DFT results

We ran HSE on BaTiSiO5 (P21/c) and found that its net spin moment is 0.00 μ_B/atom.

We ran r2SCAN+rVV10 on SrZnOS (P63mc) and found that its net spin moment is 0.00 μ_B/atom.

We ran r²SCAN on CsBa2Sr4Ca2H5S6 (I4/mmm) and found that its net spin moment is 0.00 μ_B/atom.

We ran r²SCAN on θ-TaN (P-6m2) and found that its net spin moment is 0.00 μ_B/atom.